{"compound": "Ge diffusing along the Cu(111)/TiN(111) CSL interface (Ti termination)", "system": "4:3 supercell match, relative rotation 30°, with the strain (-2.4% and -2.4%) applied to TiN", "method": "GGA-PBEsol", "remark": "the same calculation in r2SCAN missed its lab check; an idealized interface; may depend on the cell's width", "migration barrier of the Ge interstitial or interstitialcy (along [-101]) [eV]": 0.57, "migration barrier of the Ge interstitial or interstitialcy (along [1-21]) [eV]": 0.57}
{"compound": "diffusive transport of germanium along the Σ5[001](310) symmetric tilt GB in molybdenum (bcc)", "method": "r2SCAN meta-GGA", "remark": "this method missed its lab check", "migration barrier of the Ge interstitial or interstitialcy (along [001]) [eV]": 1.37, "migration barrier of the Ge interstitial or interstitialcy (along [1-30]) [eV]": 1.37}